DFT results

r²SCAN+rVV10 run on monoclinic CsFeAlH6 in C2/m, no spin finished: E_f = -0.23 eV per atom
DFT-r2SCAN run on orthorhombic OsBeGe in Fdd2 finished: E_f = -0.19 eV per atom
r²SCAN+U run on triclinic K5Ni6O12 in P1 finished: E_f = -1.19 eV per atom
DFT-r2SCAN run on cubic LaB12 (lanthanum dodecaboride) in Fm-3m finished: E_f = -0.23 eV per atom
DFT-r2SCAN run on trigonal CaMg2Sb2 in P-3m1 finished: E_f = -0.89 eV per atom
DFT-r2SCAN run on cubic LiIn2GaF6 in Fm-3m finished: E_f = -2.50 eV per atom
DFT-HSE06 run on tetragonal Ta2Ru4ZnSn in P4/mmm finished: E_f = -0.65 eV per atom
DFT-r2SCAN run on Mn2Co4AlSi in R-3m finished: E_f = -0.44 eV per atom